When ordered Ba0.25Ca0.75PAs [Cm] is calculated with PBEsol, the volume is 22.4 Å³ per atom.